DFT results

We ran DFT (r2SCAN) on N_C in Hf2TlC in P6_3/mmc (site fraction 1/8) and found that its substitution energy is -1.45 eV.

When Zr_Sc in ScTiMn4 in F-43m (site fraction 1/4) is calculated with DFT (r2SCAN) (remark: doubtful), the substitution energy is -0.37 eV.

We ran MS0 on Re substituting for W in WAl5 in P6322 (1 in 6) (remark: doubtful: it includes the strain energy of another functional's geometry) and found that its substitution energy is -0.27 eV.

We ran DFT-PBEsol on Re substituting for Cr in C11b Cr2Al in I4/mmm (1 in 18) and found that its substitution energy is -0.19 eV.

When Ni_Ir in ZrIrRhIn in I-4m2 (site fraction 1/8) is calculated with DFT (r2SCAN), the substitution energy is 0.97 eV.

When N_O in lanthanum titanium trioxide in R-3c (site fraction 1/18) is calculated with MS1 (remark: doubtful: it includes the strain energy of another functional's geometry), the substitution energy is 2.12 eV.

When Gd substituting for In in InTe in Fm-3m (1 in 16) is calculated with DFT-PBEsol (remark: doubtful), the substitution energy is -2.14 eV.

We ran DFT (r2SCAN) on Ir substituting for Nb in CrB-type NbB in Cmcm (1 in 14) and found that its substitution energy is 2.00 eV.